Computed values

Within r2SCAN+rVV10 on rev-vdW-DF2 geometries, an ordered monolayer of the thiol C11H24S (R-SH → RS* + ½ H2, R = undecyl) on adsorbate-free Cu(100) surface (coverage 5.26 molecules nm⁻², 2 per surface cell) (remark: not checked against measurements; without the metal adatoms that real thiolates bind) is found to have a ΔE_rxn per molecule (vs uncoated surface + gas, negative if favourable) of -2.55 eV.

An ordered monolayer of the silanetriol C18H40O3Si (O-H* + R-Si(OH)3 → O-Si(OH)2R* + H2O, R = octadecyl) on hydroxylated α-Al2O3(0001), with 15.3 bridging OH per nm² (5.11 molecules per nm², 1 per cell) was studied in rev-vdW-DF2 (remark: not checked against measurements; the silanes aren't cross-linked), where its ΔE_rxn per molecule (vs uncoated surface + gas, negative if favourable) equals -1.30 eV and its grafting energy per unit area from the vapour onto the ungrafted surface (negative = favourable) equals -6.6 eV/nm².

An ordered monolayer of the thiol C18H38S (R-SH → RS* + H*, R = octadecyl, H* on a surface anion) on bare m-HfO2(001) surface (coverage 2.53 molecules nm⁻², 2 per surface cell) was studied in optB88-vdW on rev-vdW-DF2 geometries (remark: not checked against measurements; includes a rearrangement of the surface), where its ΔE_rxn per molecule (vs uncoated surface + gas, negative if favourable) equals -3.59 eV.